Calculated properties

formula	system	method	remark	core-level In 3d5/2 binding energy (from the vacuum level, calibrated to one measured line) [eV]
bare amorphous InGaZnO₄ substrate	surface In atom (bonded to 4 O; 1.1 Å below the surface's top heavy atom)	r2SCAN ΔSCF on r2SCAN+rVV10 geometries	its lab check passed, but had no case like this; one small patch, and a learned potential made the glass; its calibration, in a metal, may not carry over	450.23